1. IrRh2Co4 (1 0 0) surface (C2/m), t_film = 4.2 Å: PBEsol+DMFT computed band gap 0.00 eV
2. Mg6AuZn (1 0 0) surface (I4/mmm), t_film = 9.1 Å: GGA-PBEsol computed band gap 0.00 eV
3. Hf4RuZn3 (1 1 0) surface (P4/mmm), t_film = 11.5 Å: SG4 computed band gap 0.00 eV
4. Ge4SeTe2S (Cm): B3PW91 (remark: doubtful) computed band gap 1.14 eV
5. MgCdS2 (Cm), (010) surface, 4.1 Å film: HSE06 hybrid DFT computed band gap 3.84 eV
6. MgB2F8 (C2/m): HSE06+D3 (remark: doubtful) computed band gap 10.69 eV
7. Ti2Pt2In (1 0 0) surface (P4/mbm), t_film = 11.0 Å: HSEsol computed band gap 0.00 eV
8. AuAg8 (I4/mmm): HSE06 hybrid DFT computed band gap 0.00 eV
9. Hf4Pt2NiPdGe4 (Cm): HSEsol computed band gap 1.07 eV
10. CaCu2O3 (Pmmn): PBEsol+DMFT computed band gap 1.97 eV
11. Ti3Co2Si3 (Cmcm): HSE12s computed band gap 0.00 eV
12. ZnVO3 (Cmcm), (010) surface, 10.2 Å film: HSE06 hybrid DFT computed band gap 3.24 eV